- half-Heusler MgNiSb in F-43m, No. 216: DFT (r2SCAN) Tc (μ* = 0.10) 0.00 K, Tc (μ* = 0.16) 0.00 K
- hexagonal HfB2: PBEsol + SOC Tc (μ* = 0.10) 0.00 K, Tc (μ* = 0.16) 0.00 K
- PdPtAuIn in Pmmm, No. 47: PBEsol + SOC Tc (μ* = 0.10) 0.00 K, Tc (μ* = 0.16) 0.00 K
- ullmannite-type PdSbSe: DFT (r2SCAN) Tc (μ* = 0.10) 0.88 K, Tc (μ* = 0.16) 0.15 K
- YPdSn in P-62m, No. 189: DFT (r2SCAN) Tc (μ* = 0.10) 0.00 K, Tc (μ* = 0.16) 0.00 K
- TiNbP in Pnma, No. 62: DFT (r2SCAN) Tc (μ* = 0.10) 0.00 K, Tc (μ* = 0.16) 0.00 K